Computed values

HSE06 (relaxed in HSE06) run on interstitial O in a-InGaZnO4 at a reduced density of 5.24 g/cm³, site where the 0 charge state forms a peroxide anion, each O coordinated to two In, at 2.15 and 2.43 Å for one O and 2.15 and 2.23 Å for the other (remark: a learned potential made the glass; not checked against measurements, and a related check on crystals missed; the RPA puts such levels lower in energy; one site in one model; includes a lasting rearrangement of the glass) finished: charge-state transition level (0/−2) under the CBM = 1.15 eV
r2SCAN+rVV10 run on HCl/wz-ZnO(10-10) adsorption system (1.5 molecules nm⁻², initially bare surface), 1.34 nm² supercell finished: ⟨q_Bader⟩, added Cl, CN_Zn = 1 = -0.65 e, r(Cl-Zn), average bond length for added Cl atoms bonded to 1 Zn = 2.185 Å